monoclinic MgNi3(P2O7)2 in No. 14 was studied in r²SCAN+U, where its B_0 equals 118 GPa.
Within r²SCAN+rVV10, monoclinic C5H4O3 in No. 14 is found to have a first-neighbor distance r(H–O) of 1.01 Å, a first-neighbor distance r(C–H) of 1.08 Å, a first-neighbor distance r(C–O) of 1.24 Å and a C–C nearest-neighbor distance of 1.35 Å.
Within r²SCAN, orthorhombic TiMoGe4 in No. 65 is found to have a Ti 3d projected DOS at the Fermi level (states/eV per Ti atom) of 0.94, a Mo 4d projected DOS at the Fermi level (states/eV per Mo atom) of 0.58, a Ge 4s projected DOS at the Fermi level (states/eV per Ge atom) of 0.028 and a Ge 4p projected DOS at the Fermi level (states/eV per Ge atom) of 0.14.
monoclinic NiCu5Zn in No. 8 was studied in r²SCAN, where its real permittivity ε′ at 633 nm equals -12 and its imaginary part of the dielectric constant at a wavelength of 633 nm equals 16.